gaseous FeCp(CO)2, name: dicarbonyl(cyclopentadienyl)iron | ωB97M-V//ωB97X-D3(BJ) | Fe 3d weight in the excess-electron MO of the relaxed anion: 84 % | Fe 4s weight in the excess-electron MO of the relaxed anion: 6 % | C 2p weight in the excess-electron MO of the relaxed anion: 6 % | RMS radius of the excess-electron orbital in the relaxed anion: 1.1 Å
gaseous Fe(CO)3(NH3), name: amminetricarbonyliron | ωB97M-V//ωB97X-D3(BJ) (remark: spin-contaminated) | Fe 3d weight in the excess-electron MO of the relaxed anion: 58 % | C 2p weight in the excess-electron MO of the relaxed anion: 22 % | O 2p weight in the excess-electron MO of the relaxed anion: 11 % | fraction of the relaxed anion's excess-electron orbital outside the occupied free-atom shells: 6 % | RMS radius of the excess-electron orbital in the relaxed anion: 1.6 Å
gaseous FeBr2(CO), name: dibromo(carbonyl)iron | ωB97M-V//ωB97X-D3(BJ) | Fe 3d weight in the excess-electron MO of the relaxed anion: 59 % | C 2p weight in the excess-electron MO of the relaxed anion: 16 % | Br 4p weight in the excess-electron MO of the relaxed anion: 12 % | O 2p weight in the excess-electron MO of the relaxed anion: 10 % | RMS radius of the excess-electron orbital in the relaxed anion: 1.7 Å
gaseous Fe(acac)2, name: bis(acetylacetonato)iron | ωB97M-V//ωB97X-D3(BJ) (remark: spin-contaminated) | Fe 3d weight in the excess-electron MO of the relaxed anion: 94 % | RMS radius of the excess-electron orbital in the relaxed anion: 0.9 Å
gaseous FeMe2, name: dimethyliron | ωB97M-V//ωB97X-D3(BJ) | Fe 3d weight in the excess-electron MO of the relaxed anion: 53 % | Fe 4s weight in the excess-electron MO of the relaxed anion: 40 % | fraction of the relaxed anion's excess-electron orbital outside the occupied free-atom shells: 4 % | RMS radius of the excess-electron orbital in the relaxed anion: 1.8 Å
gaseous FeF3, name: iron trifluoride | ωB97M-V//ωB97X-D3(BJ) | Fe 3d weight in the excess-electron MO of the relaxed anion: 83 % | Fe 4s weight in the excess-electron MO of the relaxed anion: 14 % | RMS radius of the excess-electron orbital in the relaxed anion: 1.0 Å
gaseous FeCl2(CO)2, name: dicarbonyldichloroiron | ωB97M-V//ωB97X-D3(BJ) | Fe 3d weight in the excess-electron MO of the relaxed anion: 59 % | C 2p weight in the excess-electron MO of the relaxed anion: 17 % | Cl 3p weight in the excess-electron MO of the relaxed anion: 11 % | O 2p weight in the excess-electron MO of the relaxed anion: 10 % | RMS radius of the excess-electron orbital in the relaxed anion: 1.6 Å
gaseous Fe(iPr-amd), name: (N,N'-diisopropylacetamidinato)iron | ωB97M-V//ωB97X-D3(BJ) | Fe 3d weight in the excess-electron MO of the relaxed anion: 50 % | Fe 4s weight in the excess-electron MO of the relaxed anion: 39 % | fraction of the relaxed anion's excess-electron orbital outside the occupied free-atom shells: 7 % | RMS radius of the excess-electron orbital in the relaxed anion: 1.8 Å